[DFT-r2SCAN] cubic C in #227, substitutional Ru atom (Ru_C), charge +1, 1 unpaired electron (remark: rough, as its electronic state depends on the k-points; sensitive to a small gap between the defect's levels): Ru–C stretching force constant for the 4 nearest C neighbors = 30.1 eV/Å²
[HSE06 ΔSCF on r²SCAN+rVV10 geometries] α-Al₂O₃ (0001) (hydroxylated, bridging OH: 15.3 nm⁻²), C atom (bonded to 3 H and Al; C-Al 2.03 Å) of intact adsorbed Al2Me6, coverage 0.73 per nm² (remark: its lab check passed, but had no case like this; partly dissociated, with a bond stretched by over 18%): binding energy Eb of the carbon 1s level with respect to the vacuum level of the surface without adsorbates (calibrated to one measured line) = 287.99 eV
[PBE0-D3(BJ)//ωB97X-D3(BJ)] the gas-phase oxidative addition Ru(CO)3 + GeH4 → RuH(GeH3)(CO)3 (remark: the same calculation in ωB97M-V missed its lab check on activation energies): enthalpy of the singlet transition state for step 2 of 2 relative to the separated reactants at 298 K = -123.7 kJ/mol
[DFT-HSE06] O-deficient site (V_O) with added H close to the a-Al₂O₃/a-SiO₂ interface, 2.6 Å into the amorphous Al2O3 from interface 1 (remark: one site in one model; includes a wider rearrangement of the stack; a lower structure may be missing; the passivant doesn't stay bonded at the defect; its depth differs with its charge; not checked against measurements): ΔE_pass relative to H₂ molecules, EF at mid-gap of a-Al₂O₃ (negative = exothermic) = 0.13 eV
[LAK ΔSCF on r²SCAN geometries] amorphous mixed oxide of indium, gallium and zinc in the atomic proportions 3:2:1, O atom (neighbours Ga at 1.82 Å (which has 4 O), In at 2.11 Å (5 O), In at 2.12 Å (6 O); 2.75 Å from the defect) at an O vacancy (charge +2; the missing O was bonded to 1 In and 2 Ga; nearest metals In at 2.2 Å, Ga at 2.4 Å, Ga at 3.2 Å, In at 3.7 Å and Ga at 3.8 Å) (remark: not checked against measurements; a learned potential made the glass; without the cell's charged background, about 0.2 eV higher per unit of positive charge): ΔEB(O 1s) with respect to the pristine-film O average = 0.01 eV
[harmonic transition-state theory on r²SCAN+rVV10//rev-vdW-DF2] H loss from adsorbed SiH₃CH₃ to give SiH₂CH₃* and H* on the Ni/Si termination of NiSi(111) after preadsorption of 8.6 CO/nm², 1.16 nm² cell (remark: the same calculation in rev-vdW-DF2 missed its lab check on clean surfaces' barriers; the surface itself rearranges; the layer rearranges into a higher form than its reference, and a lower one may exist): lg(k_rev/s⁻¹) at 300 °C, site-normalised, unit coverages = 3.8
[ωB97M-V//ωB97X-D3(BJ)] the gas-phase ion-pair formation e⁻ + Ti(NMe2)3(SMe) → Ti(NMe2)3⁺ + SMe⁻ + e⁻ (remark: not checked against measurements): thermodynamic energy threshold E_thr at 0 K = 7.19 eV
[DFT-r2SCAN] polar orthorhombic (Pca21) Hf0.5Zr0.5O2 with N on 3.12% of the anion sites and compensating vacancies on 1.56% of the O sites, (111) film at -2% biaxial strain, one quasi-random Hf16Zr16O61N2 cell, single domain, axis 1 the long one and 3 along the polarization as counted from fluorite (remark: not checked against measurements): elastic tensor component C44 = 87 GPa, elastic tensor component C55 = 90 GPa, elastic tensor component C66 = 125 GPa
[r²SCAN+rVV10] α-cristobalite SiO2(101) with 4.9 single silanols per nm², reaction O-GaMe2* + AcOH → O-GaMe(OAc)* + CH4 (co-reactant's ligand exchange; following O-H* + GaMe3 → O-GaMe2* + CH4; the grafted Ga is bonded to one O and one OH of the surface), 1.63 nm² cell: slab HOMO energy vs. vacuum after reaction (any gas-phase product removed) = -7.38 eV, slab LUMO energy relative to vacuum after the reaction step (any gaseous product removed) = -1.37 eV, outward dipole moment change Δμ per cell after the reaction step, relative to the surface before it, excluding any gas-phase product = 0.38 e Å
[DFT-HSE06] C vacancy near the SiO₂/SiC (4H) interface on the polar faces, structure model 3, 6.4 Å into the 4H-SiC from interface 1, the Si face, (0001), of 4H-SiC against SiO2, at a site bonded to 4 Si (remark: one site in one model; this method missed its lab check): vertical (0 → -1) level relative to the valence band maximum of 4H-SiC = 3.22 eV, lattice relaxation energy following the vertical 0 → -1 transition = 0.50 eV, vertical (-1 → 0) level relative to the valence band maximum of 4H-SiC = 2.15 eV, lattice relaxation energy following the vertical -1 → 0 transition = 0.56 eV, mass-weighted atomic displacement on charge capture or emission, ΔQ (0/-1) = 1.8 amu^½ Å
[DFT-r2SCAN] amorphous mixed oxide of indium, gallium and zinc in the atomic proportions 3:1:2, Zn atom (bonded to 4 O; 2.37 Å from the defect) at interstitial H (charge -1; as a hydroxyl; nearest metals Zn at 2.4 Å, Zn at 2.5 Å, Ga at 2.9 Å, Ga at 3.2 Å and In at 3.3 Å) (remark: not checked against measurements; a learned potential made the glass; it may ionize in a larger cell; metals trap two of the electrons, and in HSE06 such forms are almost never as stable as charge +1; includes a lasting rearrangement of the glass; without the cell's charged background, about 0.2 eV higher per unit of positive charge; with the core hole its sign may differ): initial-state ΔBE(Zn 1s) vs. the Zn mean in the defect-free film = 0.13 eV, initial-state Zn 1s core-level binding energy shift relative to the same atom in the defect-free structure = -0.12 eV
[RPBE on r²SCAN geometries] cubic NiSi₂ in #225, Li replacing Si (Li_Si), rich limits set by the pure elements or spontaneous vacancies, ignoring other compounds (remark: not checked against measurements; may not be converged with the cell's size): dissolution energy of Li from bulk Li (Ni-rich) = -1.25 eV, dissolution energy of Li from bulk Li (Si-rich) = -0.78 eV
[r²SCAN+rVV10 with PBEsol's Born charges and ε∞] perovskite CaTiO₃:(La,K) with 1 La and 1 K on the Ca sublattice, 8 formula units, lowest arrangement found, stress-free, space group R3, pseudocubic axes a ≤ b ≤ c, single domain at 0 K and fixed strain (remark: this method missed its lab check; the perovskite cell's tilts and polarity may come from its cation order; a very soft mode makes the permittivity uncertain along one axis; the cell is polar, so this may be a frozen ferroelectric's response; r2SCAN+rVV10 overestimates undoped CaTiO3's permittivity): avg. static dielectric constant κ = 144, static dielectric constant along a = 144, static dielectric tensor component εbb = 144, c-axis static dielectric constant = 144
[HSE06 ΔSCF on r²SCAN+rVV10 geometries] clean GaAs(110) surface, surface As atom (bonded to H and 3 Ga; 0.3 Å below the adsorbate-free surface's top heavy atom) beside the adsorbed product of the step NH3 → NH2* + H* (NH3 dissociates at a bond to H), coverage 0.74 per nm² (remark: its lab check passed, but had no case like this; the product may have lower forms): binding energy offset of the arsenic 3d5/2 photoemission peak from the substrate's own peak = 0.60 eV
[PBEsol on r²SCAN geometries] Ru2Al3 in I4/mmm, dissolved Ti, rich limits set by the pure elements or spontaneous vacancies, ignoring other compounds (remark: the same calculation in r2SCAN missed its lab check; this route is in doubt): Q (V_Ru mechanism, equilibrium, Ru-rich, from the most stable site) = 7.95 eV, activation energy for Al-vacancy-mediated diffusion at equilibrium under Ru-rich conditions, referenced to the most stable site = 2.94 eV, activation energy for Ru-vacancy-mediated diffusion at equilibrium under Al-rich conditions, referenced to the most stable site = 3.84 eV, Q (V_Al mechanism, equilibrium, Al-rich, from the most stable site) = 4.41 eV
[DFT-HSE06] β-Ga2O3 in C2/m, Be on Ga's site next to Mg on Ga's site, charge -1, spin 1/2, on the Ga site with 4 O at a mean 1.84 Å and the Ga site with 6 O at a mean 2.00 Å, about C1 symmetry, nucleus: O with 3 Ga at 1.86 to 1.96 Å, 2.61 Å from the atom with the most spin: PAW-sphere p spin population of the atom = 0.077 electrons
[HSE06 on r²SCAN geometries] amorphous In-Ga-O with In:Ga = 2:1, O atom (bonded to 2 In and 1 Ga at 1.86 to 2.09 Å), defect-free, quenched sample 7 (remark: such values missed their lab check; a learned potential made the glass): ¹⁷O quadrupole coupling C_Q (eQV_zz/h) = 5.45 MHz
[r²SCAN+rVV10] polar Pca2₁ Hf₀.₅Zr₀.₅O₂ containing Er on 6.25% of cation sites together with compensating O-site vacancies on 1.56% of O sites, clamped to the polar phase's (001) plane at +2% biaxial strain, in its own lowest orientation, one quasi-random Hf15Zr15Er2O63 cell: mean Bader net atomic charge on erbium = 2.21 e, mean Bader net atomic charge on hafnium = 2.73 e, mean Bader net atomic charge on zirconium = 2.69 e, mean Bader net atomic charge on oxygen = -1.36 e
[HSE06-D3(BJ)//r²SCAN+rVV10] chlorine-terminated m-HfO₂(-111) with a Cl surface density of 9.2 nm⁻², ligand transfer Cl* + H(Me2amd) → Me2amd* + HCl (Me2amd = N,N'-dimethylacetamidinate), which hands Me2amd to a top Hf atom (originally bonded to 4 O and 3 Cl), 1.31 nm² cell (remark: not checked against measurements; a far lower form of the product probably exists; a surface atom is also pulled from its site; includes the strain of a crowded layer): energy change from the separated reactants to the products as adsorbed, desorption not included = 1.73 eV
[r²SCAN on HSE06 geometries] cubic Y2O3 in Ia-3, Hf on Y's site next to Zr on Y's site, charge +1, spin 1/2, on the Y site with 6 O at a mean 2.28 Å and the Y site with 6 O at a mean 2.28 Å, about C1 symmetry, nucleus: Y with 6 O at 2.24 to 2.36 Å, 3.83 Å from the atom with the most spin: net spin within the atom's Voronoi cell = 0.083 electrons
[PBE0-D3(BJ)//ωB97X-D3(BJ)] reactant complex of the gas-phase insertion TaH3Cp2 + SiF2 → TaH2(SiHF2)Cp2, singlet (remark: not checked against measurements): ΔH_298 with respect to the isolated reactants = -68.4 kJ/mol
[harmonic transition-state theory on rev-vdW-DF2] *CH₃CH₂I → *C₂H₅ + *I on PF₃*-precovered Ru(0001), 2.9 PF₃* nm⁻², 1.02 nm² cell (remark: this method missed its lab check on clean surfaces' barriers): decadic logarithm of the forward rate coefficient in s⁻¹ at 200 °C = 8.3, decadic logarithm of the forward rate coefficient in s⁻¹ at 300 °C = 9.0, decadic logarithm of the forward rate coefficient in s⁻¹ at 400 °C = 9.5, lg(k_rev/s⁻¹) at 300 °C, site-normalised, unit coverages = -4.3
[DFT-r2SCAN] amorphous mixed oxide of indium, gallium and zinc in the atomic proportions 5:1:3, In atom (bonded to 5 O; to 6 O without the defect; 2.66 Å from the defect) at interstitial H (charge -1; as a hydroxyl; nearest metals In at 2.5 Å, In at 2.5 Å, Zn at 2.5 Å, In at 2.6 Å and In at 2.7 Å) (remark: not checked against measurements; a learned potential made the glass; it may ionize in a larger cell; metals trap two of the electrons, and in HSE06 such forms are almost never as stable as charge +1; includes a lasting rearrangement of the glass; without the cell's charged background, about 0.2 eV higher per unit of positive charge; with the core hole its sign may differ): initial-state ΔBE(In 1s) vs. the In mean in the defect-free film = 0.18 eV, initial-state In 1s core-level binding energy shift relative to the same atom in the defect-free structure = 0.21 eV
[DFT-HSE06] wurtzite AlN in #186, Be–S defect pair (Be_Al–S_N), charge +1, spin 1/2, about Cs symmetry, nucleus: Al with 4 N at 1.87 to 1.90 Å, 1.9 Å from the atom with the most spin, mean of 2 alike: ²⁷Al CQ = 4.92 MHz, nuclear quadrupole coupling asymmetry η = 0.33, net spin within the atom's Voronoi cell = -0.001 electrons, integrated s spin density inside the atomic PAW sphere = -0.003 electrons, PAW-sphere p spin population of the atom = -0.005 electrons, d-orbital spin population in the atom's PAW sphere = 0.004 electrons
[DFT-PBEsol] cubic Al₂La in #227, atomic site-swapping disorder, long-range order parameter 0.76, where 1 is ordered and 0 random (remark: from only two cells; the lattice partly rebuilt itself on relaxing): density of states at the Fermi level = 0.62 states/(eV atom), excess energy per atom over the defect-free crystal = 0.148 eV atom⁻¹
[RPBE//rev-vdW-DF2] the reaction Rh(hfac)(CO)2* → Rh(CO)2* + hfac* on Rh(111) precovered with 10.2 Si per nm², 1.57 nm² cell, hfac: hexafluoroacetylacetonate (remark: the surface itself rearranges): activation energy (Ea) relative to the adsorbed reactant state = 0.18 eV
[HSE06-D3(BJ)//r²SCAN+rVV10] CdF₂(111) surface, reaction Cd* + CO(g) → Cd(CO)* at a top Cd atom (originally bonded to 7 F), 1.50 nm² cell (remark: not checked against measurements): reaction energy of ligand uptake = -0.36 eV
[r²SCAN+rVV10] Si(100)-(2×1):H with one H on each dimer atom, etch step (*Si)2SiI2 + I(g) → (*Si)SiI3 + *Si• (I• breaking the Si-Si back bond; once the site has reacted with 1 HI), 1.18 nm² cell (remark: not checked against measurements; without the halogen atom's spin-orbit coupling): adsorption energy before reaction (negative if bound) = -0.59 eV
[r²SCAN+rVV10] germanium (100)-(2×1) surface passivated with one OH and one H per dimer, OH groups in a line on one side of the dimer row, reaction O-H* + Si2Cl6 → O-Si(SiCl3)Cl2* + HCl (first ligand exchange; SiCl3 = trichlorosilyl), 1.28 nm² cell (remark: this method missed its lab check on barriers; a barrierless path may exist; a lower path may exist): energy barrier measured from the adsorbed state = 0.28 eV, energy of the transition state above the separated reactants = -0.47 eV, energy barrier of the reverse surface reaction, from adsorbed products = 0.53 eV, ΔE‡_overall, largest rise from any state to a subsequent one, desorption step included = 0.35 eV
[RPBE on r²SCAN geometries] IrSi in Pnma, Mo on Si's site (remark: not checked against measurements): heat of solution of molybdenum (references: bulk Mo and bulk Si) = 2.31 eV
[ωB97M-V/C-PCM//B3LYP-D4] aqueous cleavage of the B-O bond of B(OH)2-OPO(OH)2 (a cluster model of borophosphosilicate glass) by H3PO4, 3 further explicit waters, etchant at 1 mol/L, associative path (remark: this method missed its lab check; the change with temperature is unreliable; a lower path may exist): base-10 logarithm of the per-bond Eyring rate in s⁻¹ at 80 °C and an etchant concentration of 1 mol L⁻¹ = 8.8, base-10 logarithm of the per-bond Eyring rate in s⁻¹ at 160 °C and an etchant concentration of 1 mol L⁻¹ = 8.0
[B3LYP-D4/C-PCM with no outer waters] [In(C₃H₄N₂)₃(H₂O)₃]3+ (solvent: water), octahedral, singlet, ligand bound by 3 ring N, protonated at ring N ×3; ligand, in any protonation state: imidazole: In–N(ring) distance = 2.193 Å, d_min(In–OH2) = 2.265 Å, max. indium–water bond length r(In–Ow) = 2.272 Å